Computed values

According to r²SCAN, the (10-10) surface of delafossite PdCoO2 (R-3m) (5.0 Å film) has a density of states within about 0.2 eV of the Fermi level of 0.553 states/eV per atom.